Calculated properties

orthorhombic dinickel silicide (Ni2Si) in Pnma, #62, vacancy-mediated Ag diffusion, Ni-substitutional, in a pair with V_Ni, axes chosen so that c > a > b | DFT-r2SCAN (remark: not checked against measurements) | vacancy–solute binding energy, positive for attraction 0.24 eV
Mg on Hf's site in a stack of monoclinic HfO2(010) between Mo(110) electrodes, 2.8 Å from the electrode's outer plane at interface 1, at a site bonded to 1 Mo + 5 O, 9.4×10¹³ per cm² | LAK (remark: one site in one model; includes another atom's leaving its site; another form of the defect shifts it differently; only its sign was checked against measurements) | ΔΦB,n (> 0 when the effective work function increases) 0.02 eV
α-cristobalite SiO2(101) with 4.9 Q³ silanols/nm², C atom (in a molecule with no bond to the surface; bonded to 3 F and C; one of 2 alike) of intact adsorbed hexafluoroacetylacetone (enol), adsorption density 0.61 nm⁻² | PBEsol ΔSCF on r2SCAN+rVV10 geometries (remark: not checked against measurements) | core-level C 1s binding-energy shift relative to C bonded to 3 F and C in gaseous Hhfac, a mean over 2 such atoms -0.19 eV
thermal atomic layer deposition of Ru on Ru(10-11) using Ru(EtCp)2 and O3, doses: 10 Pa for 2 s then 100 Pa for 10 s, with 5 s purges | a mean-field microkinetic model on rev-vdW-DF2 (worse than guessing on published processes) (remark: this model missed its lab check; the model has no sink for the precursor's carbon, so any that stays limits growth; saturation is unsure, as dense layers rebuild the surface; self-limited growth) | net growth per cycle of ruthenium at a deposition temperature of 200 °C 0.89 atoms/nm² | net growth per cycle of ruthenium at a deposition temperature of 300 °C 1.3 atoms/nm² | net growth per cycle of ruthenium at a deposition temperature of 400 °C 1.4 atoms/nm²
rock salt Al0.67Sc0.33N with As on 2.08% of the anion sites, stress-free, one quasi-random Al32Sc16N47As cell | r2SCAN+rVV10 | effective number of nearest neighbors of Al 5.6 | average length of bonds to Al 2.060 angstrom | effective number of nearest neighbors of Sc 5.8 | average length of bonds to Sc 2.177 angstrom | effective number of nearest neighbors of N 5.6 | average length of bonds to N 2.092 angstrom
cubic cobalt aluminide (CoAl) in Pm-3m, #221, under uniaxial tension along [100], all other stress components relaxed | DFT-PBEsol (remark: past the first instability in r2SCAN) | true stress at 27.5% elongation 23.1 GPa | true stress at 30% elongation 25.3 GPa | true stress at 32.5% elongation 27.9 GPa | true stress at 35% elongation 30.6 GPa | true stress at 37.5% elongation 33.3 GPa | true stress at 40% elongation 35.8 GPa
amorphous InGaZnO4 quenched at 3 K/ps, O atom (bonded to 1 In and 3 Zn; 3.30 Å from the defect) at interstitial H (charge -1; as a hydroxyl; nearest metals Zn at 2.5 Å, In at 2.5 Å, Zn at 2.5 Å, In at 2.6 Å and Zn at 2.6 Å) | DFT-r2SCAN (remark: such values missed their lab check; a learned potential made the glass; it may ionize in a larger cell; metals trap two of the electrons, and in HSE06 such forms are almost never as stable as charge +1; includes a lasting rearrangement of the glass) | ¹⁷O quadrupolar coupling constant C_Q 4.22 MHz | ηQ 0.39
bilayer of boron phosphide on WSSe (Se-W-S from the bottom) in AbA Cb stacking, stacking listed bottom to top, anions in uppercase, layers strained to a common in-plane lattice constant | r2SCAN+rVV10 (remark: not checked against measurements) | total energy relative to AbA Ba stacking -24.50 meV per unit cell | distance from the top atomic plane of the lower layer to the bottom atomic plane of the upper layer 3.375 angstrom | potential step (top vacuum minus bottom vacuum) -526.1 mV | interlayer shear mode frequency in the rigid-layer approximation 27.3 1/cm | interlayer breathing mode frequency in the rigid-layer approximation 53.9 1/cm | interlayer electron transfer (bottom to top) -7.96 ×10¹² cm⁻²
amorphous indium-zinc oxide (5:1 In:Zn), In atom (bonded to 5 O; 2.65 Å from the defect) at interstitial H (charge -1; as a hydroxyl; nearest metals Zn at 2.2 Å, In at 2.4 Å, In at 2.5 Å, In at 2.7 Å and In at 3.1 Å) | HSE06 on r2SCAN geometries (remark: such values missed their lab check, which had only other elements; a learned potential made the glass; the structure isn't a minimum in HSE06; it may ionize in a larger cell; metals trap two of the electrons, and in HSE06 such forms are almost never as stable as charge +1; includes a lasting rearrangement of the glass) | ¹¹⁵In NQCC (C_Q) 224 MHz
Se on the site of a dangling-bond As bonded to one As, one Ga and one In, near the Al2O3/As-terminated In0.5Ga0.5As(001) interface, 0.9 Å beneath the top (001) surface of In0.5Ga0.5As, As-terminated, in contact with Al2O3, interface 1 | DFT-HSE06 (remark: one site in one model; shallow levels aren't counted; includes a wider rearrangement of the stack) | lowest-energy charge state with the Fermi level at the In0.5Ga0.5As valence band edge 0.00 e | stable charge state at the CBM of In0.5Ga0.5As -2 e
polar orthorhombic Hf0.5Zr0.5O2(001) thin film (space group Pca2_1) with silicon-terminated CoSi2(001) top and bottom electrodes shorted together, 8 cation planes thick, ordered alloy, fluorite-type CoSi2 strained to fit the film, abrupt single-domain model, polarization counted from cubic fluorite, with 1/2 O added for each outermost cation at its top interface, at the top electrode | RPBE on r2SCAN+rVV10 geometries (remark: the same calculation in r2SCAN+rVV10 missed its lab check; the electrode is strained by up to 5.1%; includes any change in the interface's bonding) | electron barrier change ΔΦn upon polarization switching (away from the electrode minus toward it) 1.36 eV
AlCl3(ads) → AlCl2(ads) + Cl(ads) on Al3Ti(110) (Al termination, I precoverage 6.4 nm⁻²), supercell area of 1.4 nm² | rev-vdW-DF2 (remark: this method missed its lab check on clean surfaces' barriers; the layer has a lower arrangement that the search missed; the saddle has no imaginary mode on a rigid slab; getting through the layer probably has a higher barrier; the saddle is mainly another motion than the bond's breaking; it binds differently on the clean surface) | ΔETS relative to the clean surface (gas-phase reference for both) 2.42 eV
beta-gallium oxide, Li(Ga)-Vac(O) pair, charge state +1, S = 1/2, at the Ga site coordinated by 4 O (mean bond length 1.84 Å) and the O site coordinated by 3 Ga (mean bond length 1.91 Å), approximately C1 symmetry | DD-PBE0 on HSE06 geometries | total gallium spin population -0.02 electrons | total lithium spin population 0.00 electrons | total oxygen spin population 1.02 electrons
gallium phosphide (GaP), O(P)-Si(Ga) pair, charge +1, spin 1/2, about Cs symmetry, nucleus: P with 4 Ga at 2.33 to 2.37 Å, 2.33 Å from the atom with the most spin, mean of 2 alike | DFT-HSE06 (remark: this charge is never the stable one; the isotropic part lacks core polarization) | isotropic component of the phosphorus-31 hyperfine tensor 48.3 MHz | dipolar ³¹P hyperfine coupling T (A∥ = A_iso + 2T) 10.4 MHz
Ti2N in P42/mnm, Pd on N's site | PBEsol on r2SCAN geometries (remark: not checked against measurements) | solution energy of Pd relative to bulk Pd and N2 7.40 eV
the reaction ScCp2Cl* → ScCpCl* + (Cp)* on Sc/Si-terminated ScSi(010) (axes c < a < b) | optB88-vdW//rev-vdW-DF2 (remark: this method puts whole depositions too far uphill) | reaction energy with each species adsorbed separately -0.04 eV
SiHCl3(ads) → SiCl3(ads) + H(ads) on Mo3Si(110) (Si termination, Cl precoverage 8.9 nm⁻²), supercell area of 1.35 nm² | r2SCAN+rVV10//rev-vdW-DF2 (remark: the same calculation in rev-vdW-DF2 missed its lab check on clean surfaces' barriers; the layer rearranges into a higher form than its reference, and a lower one may exist; DFT didn't follow the whole path) | Ea from the adsorbed reactant 2.80 eV | saddle-point energy with respect to the gaseous reactant 2.40 eV
dissociation step *COH → *OH + *C on the Al-terminated (10-11) facet of Ni2Al3 | harmonic transition-state theory on rev-vdW-DF2 (remark: this method missed its lab check on barriers) | log10 kf(200 °C) in s⁻¹ 11.1 | log10 kf(300 °C) in s⁻¹ 11.3 | log10 kf(400 °C) in s⁻¹ 11.4 | log10 of the reverse rate constant in s⁻¹ at 300 °C, per site at unit coverages -8.1
α-Ga2O3 (R-3c) with a 3.12% W fraction on the Ga sublattice (1.3×10²¹ cm⁻³), periodic neutral dopants, r2SCAN lattice of the undoped material, dopant site symmetry 3, SOC not included | HSE06 on r2SCAN geometries (remark: not checked against measurements; one dopant per cell can't show mixed charge states) | number of free carriers each dopant contributes to the host bands 0.00
initially bare HfN(100), after adsorbing 14.7 F per nm², removal of one surface atom as HfF(g), 0.81 nm² cell | r2SCAN+rVV10 (remark: not checked against measurements; a rebuilt layer, which a real surface needn't reach; an upper bound; r2SCAN+rVV10's magnetism here may be an artefact) | energy required for removal at the least strongly held site found, any ligands being taken from the surface 7.77 eV
uncovered (111) face of palladium, Mo atom (bonded to 2 O and 2 Cl, and to Pd of the surface) of intact adsorbed MoO2Cl2, adsorption density 0.95 nm⁻² | RPBE ΔSCF on r2SCAN+rVV10 geometries (remark: not checked against measurements; at best metastable, as a reacted form is lower; less sure for a transition metal in a compound) | work-function-corrected Mo 3d5/2 BE shift (adsorbate-free surface Φ added) relative to Mo coordinated by 2 O and 2 Cl in gas-phase MoO2Cl2 -4.39 eV
3C-silicon carbide in F-43m, #216, W(Si), 3C polytype, charge +1, spin 1/2, about D2d symmetry, nucleus: W with 4 C at 1.99 Å, part of the defect and with the most spin | PBEsol on HSE06 geometries (remark: transition-metal guests' couplings missed their lab check; not a gapped ground state in this method; much of the isotropic part may be the PAW potential's error; the PAW potential made test molecules' isotropic parts too large; the orbital term is left out, and may be large; the isotropic part lacks core polarization) | ¹⁸³W isotropic hyperfine coupling constant -49.5 MHz
reaction of [NiI(H2O)5]⁺ with I⁻ in water to give dissolved [NiI2(H2O)4] and H2O | PBE0-D3(BJ)/SMD//B3LYP-D4 with 12 explicit outer waters (remark: the same calculation in ωB97M-V/SMD missed its lab check; the method's mean absolute error on like measurements is 3.3 log units) | log₁₀ K_bind (25 °C) -2.2
Li/Ta co-substituted AlN in the layered hexagonal phase, kept flat, with cation-site fractions of 16.7% and 16.7%, respectively, σ = 0, single SQS configuration, Al32Li8Ta8N48 | DFT-PBEsol (remark: not checked against measurements) | unit-cell dimension a 3.372 angstrom | c-axis lattice parameter 4.246 angstrom
monoclinic HfO2(001) between Ti3AlC(001) electrodes, Ti atom (bonded to 1 O at 2.03 Å, 1 H at 2.06 Å, 1 C at 2.13 Å and 3 Al at 2.71 to 3.05 Å; bonded to the added H; in the electrode's outer plane) at interstitial H (1.8 Å into the monoclinic HfO2(001) from the electrode's outer plane) in a stack | LAK ΔSCF on r2SCAN geometries (remark: atoms' shifts narrowly missed their lab check; one small model of the interface; the stack's own moments are left out) | EB(Ti 2p, with defect) − EB(Ti 2p, same atom without defect) 0.02 eV
the reaction ZrCl3* → ZrCl2* + Cl* on Al-terminated D023-ZrAl3(110) | harmonic transition-state theory on r2SCAN+rVV10//rev-vdW-DF2 (remark: the same calculation in rev-vdW-DF2 missed its lab check on barriers) | log10 kf(200 °C) in s⁻¹ 8.0 | log10 kf(300 °C) in s⁻¹ 8.8 | log10 kf(400 °C) in s⁻¹ 9.3 | log10 of the reverse rate constant in s⁻¹ at 300 °C, per site at unit coverages 6.6
amorphous In-Zn oxide (In:Zn = 2:1), O atom (bonded to 3 In and 1 Zn; 2.99 Å from the defect) at an O vacancy holding one H (charge +1; as H on metal; the missing O was bonded to 3 In; nearest metals In at 2.0 Å, In at 2.3 Å, In at 2.4 Å, In at 3.1 Å and In at 3.2 Å) | DFT-r2SCAN (remark: such values missed their lab check; a learned potential made the glass; the structure isn't a minimum in HSE06; the sign means little, as η is near 1) | ¹⁷O quadrupolar coupling constant C_Q 3.47 MHz | ηQ 0.91
ZnSe (F-43m) with In on 3.12% of the Zn sites (6.9×10²⁰ cm⁻³), periodic array of neutral dopants, at the undoped r2SCAN lattice, site symmetry -43m | DFT-r2SCAN (remark: not checked against measurements) | interatomic distance from In averaged over its first nearest neighbors (1NN) 2.689 angstrom | displacement of the In atom from its ideal lattice site 0.00 angstrom | total magnetization per dopant atom 0.68 Bohr magnetons | mean bond distance between the atom to be replaced and its first neighbours in the perfect host crystal 2.454 angstrom
Ca/Zr co-substituted AlN in the layered hexagonal phase, kept flat, with cation-site fractions of 16.7% and 16.7%, respectively, lattice-matched in plane to wurtzite (0001), biaxially strained by 0%, one SQS supercell (Al32Ca8Zr8N48) | DFT (LDA) (remark: not checked against measurements) | unit-cell dimension a 3.285 angstrom | c-axis lattice parameter 4.568 angstrom
cadmium telluride (CdTe), Os(Cd), total magnetic moment 1 μB for q = +1 and 2 μB for q = 0 | DFT-r2SCAN (remark: the spin is unsure; such energies were too low in their lab check) | vertical transition energy for radiative electron capture, initial charge state +1 0.21 eV | Franck-Condon photoionization energy for electron release from charge 0 0.64 eV | Eem for hole capture at q = 0 (vertical, if radiative) 0.53 eV | vertical excitation energy from the VBM to the defect level, initial charge state +1 0.96 eV
monoclinic zirconia in P2_1/c, #14, C(O)-Ga(Zr) pair, defect charge +1, O site with CN = 3, host d(O–Zr) = 2.05–2.16 Å | DFT-r2SCAN (remark: such values missed their lab check) | O 1s binding energy shift from the defect-free crystal in the initial-state approximation, for one atom 2.0 Å from the defect centre (lower value of 2 site types at this distance) 0.89 eV | initial-state chemical shift of the oxygen 1s binding energy, referenced to the perfect lattice, for the atom with the higher value of 2 distinct kinds lying 2.0 Å from the centre of the defect 1.23 eV | O 1s binding energy shift relative to defect-free bulk in the initial-state approximation (single atom 2.2 Å from the defect centre) 0.35 eV | O 1s binding energy shift relative to defect-free bulk in the initial-state approximation (single atom 2.5 Å from the defect centre) 0.27 eV | O 1s binding energy shift relative to defect-free bulk in the initial-state approximation (single atom 2.9 Å from the defect centre) 0.24 eV | O 1s binding energy shift from the defect-free crystal in the initial-state approximation, for one atom 3.1 Å from the defect centre (lower value of 2 site types at this distance) 0.20 eV
ferroelectric orthorhombic hafnium oxide, O(i), total magnetic moment 1 μB for q = -1 and 0 μB for q = -2 | r2SCAN + one-dimensional multiphonon theory with HSE06 coupling (remark: one charge is never the lowest (negative U); such values missed their lab check badly, and real capture can be far faster) | direct multiphonon-emission cross section for conduction-band electron capture at room temperature, q = -1 1.3e-24 cm²